{"compound": "beta-manganese dioxide", "space_group": "P4₂/mnm, #136", "method": "PBE", "bulk modulus [GPa]": 224, "expt.": "bulk modulus = 260 GPa (pyrolusite, isothermal)"}
{"compound": "BiSrNaO₃", "space_group": "P3₁, #144", "method": "r2SCAN+rVV10", "net magnetic moment [μB per atom]": 0.00}
{"compound": "MnCoS₂", "space_group": "Pmc2₁, #26", "system": "element: Co", "method": "r2SCAN+U+V (U and V by linear response)", "band gap by r2SCAN+U+V [eV]": 2.62}
{"compound": "Sr2Fe(CN)2", "space_group": "I4/mmm", "method": "r2SCAN", "largest atomic moment [μB]": 2.04, "magnetisation [T]": 0.20, "size of the spin polarisation at Fermi level [%]": 61, "lead of parallel spins over the best other order [meV per magnetic atom]": 6}